Compound  Case  Functional  Remark  1σ of ΔEB(O 1s, initial state) over 23 sites, each averaged over O within 4 Å of the defect, referenced to those atoms without the defect [eV]
indium gallium oxide (amorphous, 2 In per 1 Ga)  O vacancy holding one H (charge -1; with two electrons trapped on metals)  r²SCAN  not checked against measurements; a learned potential made the glass; with the core hole its sign may differ; most sites may ionize in a larger cell; some sites aren't minima in HSE06; some sites include a lasting rearrangement of the glass; most sites are probably less stable than at charge +1  0.12